Simulation summary

Q: What does r2SCAN+rVV10 give for F-43m InSb(110) on P-4m2 AlInAs2(112) [zincblende (110)]?
A: The ideal work of separation (W_sep) is 0.66 J m⁻², the shortest interatomic distance across the interface is 2.66 Å and the interfacial dipole energy is -0.23 eV.

Task: estimate the r2SCAN+rVV10 result for monoclinic SrGeO3(10-1) on a tetragonal LiOH(001) substrate.
Answer: ideal work of separation (W_sep) 0.43 J m⁻², shortest interatomic distance across the interface 1.52 Å and interfacial dipole energy 1.10 eV